Simulation summary

Be2Pb3S3Se2 (space group R-3m) by r²SCAN -> volume per atom 21.4 Å3/atom
Ir3Co2Ti3 (space group P-62m, no. 189) by r²SCAN -> volume per atom 13.7 Å3/atom
SrBa4Te5 (space group R-3m, no. 166) by GGA-PBEsol -> volume per atom 40.6 Å3/atom
Rb2PdF5 (space group P4/mmm) by r²SCAN -> volume per atom 19.3 Å3/atom